DFT results

When LiCuGa2Te4 (I-4) is calculated with DFT-PBEsol, the calculated band gap is 0.9 eV.

When rutile-type ZnF<sub>2</sub> (P = 9 GPa) is calculated with DFT-PBEsol (remark: without LO-TO splitting), the highest Γ-point phonon frequency is 570 cm^-1. Measurements on ZnF2 (rutile, P42/mnm) at ambient pressure find a highest zone-centre phonon of 522 cm⁻¹ (single crystal, B2g, Raman).

We ran PET-OMat-S (machine-learned potential) on ZnMg2N2 (P-3m1) and found that its formation energy is -0.3 eV per atom.

When LiI (P6<sub>3</sub>/mmc, hexagonal) is calculated with PET-OMAD-S (machine-learned potential), the formation energy is -1.3 eV per atom. Measurements on LiI (NaCl type, Fm-3m) find a formation enthalpy of -271.1 kJ/mol, or -1.405 eV/atom (298 K).